Simulation summary

Compound & System & Theory & Remark & Result \\
\hline
amorphous SiO2 with a surface OH density of 4.1 nm⁻² & F atom (in FXe; bonded to Xe) of reacted XeF2 (split into FXe (on O) and F (on Si)), θ = 0.69 nm⁻² & PBEsol ΔSCF on r2SCAN+rVV10 geometries & its lab check passed, but had no case like this; one small patch, and a learned potential made the glass; the surface is metastable, as it has a lower form; other products may be lower; less sure, as electrons probably drifted into a level that the hole pulls down & core-level F 1s binding energy (from the vacuum level of the adsorbate-free surface, calibrated to one measured line) 690.10 eV \\
hydroxylated α-Al2O3(0001), with 15.3 bridging OH per nm² & F atom (bonded to Mo; accepting an H bond from O; one of 5 alike) of intact adsorbed MoF6, coverage 0.73 per nm² & PBEsol ΔSCF on r2SCAN+rVV10 geometries & its lab check passed, but had no case like this; a bond of the surface opens; less sure, as electrons probably drifted into a level that the hole pulls down & core-level F 1s binding energy (from the vacuum level of the adsorbate-free surface, calibrated to one measured line) 688.79 eV \\
bare RuAl(110) & F atom (bonded to Mo) of intact adsorbed MoF6, coverage 1.00 per nm² & r2SCAN ΔSCF on r2SCAN+rVV10 geometries & its lab check passed, but had no case like this; partly dissociated, with a bond stretched by over 18%; at best metastable, as a reacted form is lower & core-level F 1s binding energy (from the Fermi level, calibrated to one measured line) 683.05 eV \\
fluorinated (-111) facet of m-HfO2 (θ_F = 18.3 nm⁻²) & surface F atom (bonded to 3 Hf; 1.4 Å below the surface's top heavy atom; one of 3 alike) & r2SCAN ΔSCF on r2SCAN+rVV10 geometries & its lab check passed, but had no case like this; the surface is metastable, as it has a lower form & core-level F 1s binding energy (from the vacuum level, calibrated to one measured line) 693.89 eV \\
(0001) face of ruthenium with 25% of its hcp hollows filled by oxygen in a 2×2 superstructure & F atom (in a molecule with no bond to the surface; bonded to Cl; F-Cl 1.67 Å) of intact adsorbed ClF3, θ = 0.99 nm⁻² & r2SCAN ΔSCF on r2SCAN+rVV10 geometries & its lab check passed, but had no case like this; partly dissociated, with a bond stretched by over 18%; at best metastable, as a reacted form is lower; a charge-transfer final state, so the main line may lie higher & core-level F 1s binding energy (from the Fermi level, calibrated to one measured line) 683.61 eV \\
adsorbate-free Ir (111) facet & F atom (bonded to Ir of the surface) of reacted SF4 (split into F3S (on Ir) and F (on Ir)), θ = 0.98 nm⁻² & RPBE ΔSCF on r2SCAN+rVV10 geometries & its lab check passed, but had no case like this; other products may be lower & core-level F 1s binding energy (from the Fermi level, calibrated to one measured line) 681.82 eV \\
bare Si(100) in the p(2×2) buckled-dimer reconstruction & F atom (bonded to S; one of 4 alike) of intact adsorbed SF4, θ = 0.85 nm⁻² & PBEsol ΔSCF on r2SCAN+rVV10 geometries & its lab check passed, but had no case like this; at best metastable, as a reacted form is lower & core-level F 1s binding energy (from the vacuum level of the adsorbate-free surface, calibrated to one measured line) 689.67 eV \\
amorphous Si3N4 with 4.3 NH2 and 4.3 NH per nm² & F atom (bonded to W; one of 5 alike) of intact adsorbed WF6, coverage 0.86 per nm² & r2SCAN ΔSCF on r2SCAN+rVV10 geometries & its lab check passed, but had no case like this; one small patch, and a learned potential made the glass; the surface is metastable, as it has a lower form; partly dissociated, with a bond stretched by over 18%; less sure, as electrons probably drifted into a level that the hole pulls down & core-level F 1s binding energy (from the vacuum level of the adsorbate-free surface, calibrated to one measured line) 689.15 eV \\